Simulation summary

HfO₂:(Al,Mo) in the polar Pca2₁ phase, on 6.25% and 3.12% of cation sites respectively (zero stress, single Hf₂₉Al₂MoO₆₄ SQS, single domain, axis 1 ∥ long axis, axis 3 ∥ P (fluorite reference)) was studied in LDA (remark: not checked against measurements), where its elastic stiffness C11 equals 378 GPa, its elastic stiffness C22 equals 400 GPa, its elastic stiffness C33 equals 397 GPa, its elastic stiffness C23 equals 135 GPa, its elastic stiffness C13 equals 115 GPa and its elastic stiffness C12 equals 146 GPa.